compound	symmetry	system	theory	remark	WF [eV]
Nb4Ta2CN5	No. 12	(100) surface, 5.6 Å thick film	DFT-LDA	-	3.55
TiVO3	P21/m	(110) surface, 9.8 Å film	GGA-PBEsol	-	3.22
GaCo2Ir	No. 216	(110) surface, 6.2 Å thick film	GGA-PBEsol	-	5.00
ScAs	-	film, in (001) orientation,, around 14 angstroms thick, outermost scandium swapped out for yttrium	GGA-PBEsol	-	3.98
Ni4SrP2	-	film, in (001) orientation,, film thickness ~9 Å, plane indexed on the ordered lattice, Ca replacing the outermost Sr atoms	r²SCAN	-	4.00
NiZnLaGe2	No. 119	(100) surface, 4.1 Å thick film	GGA-PBEsol	doubtful	3.96
CrPd4	I4/m	(110) surface, 12.9 Å film	HISS	not the ground state	4.83
Ga6ZnCa2	No. 12	(110) surface, 20.1 Å thick film	HISS	-	3.30
NbTa2HfN4	No. 156	(11-20) surface, 6.0 Å thick film	HSE	-	4.01
ZnRh2Nb	No. 139	(100) surface, 4.0 Å thick film	GGA-PBEsol	-	4.75
SrCuNiP2	I-4m2	(100) surface, 10.0 Å film	rMS-RPBEl	-	3.19
Mo3V	-	film, in (010) orientation,, parent-cubic {110} orientation, thickness of about 9 Å, with replacement of the outermost vanadium by tantalum	vdW-DF3-opt2	-	4.91